Simulation summary

Bi at the Σ13 (431)[-111] symmetric tilt grain boundary in fcc Cu, one solute atom per 0.98 nm² / r²SCAN (remark: this method missed its lab check) / segregation energy from a substitutional site in bulk Cu (negative if bound) (most stable site) -1.47 eV